{"formula": "GaN", "case": "Pt substituting for Ga, charge +2, spin 1/2, about Cs symmetry, nucleus: Ga with 4 N at 1.93 to 2.02 Å, 3.27 Å from the atom with the most spin, mean of 2 alike", "xc": "r2SCAN on HSE06 geometries", "remark": "the isotropic part lacks core polarization; in a test radical the isotropic part was over 25% off the all-electron value", "isotropic ⁶⁹Ga hyperfine coupling a [MHz]": 16.3, "axial ⁶⁹Ga hyperfine coupling b (A∥ = a + 2b) [MHz]": 2.83}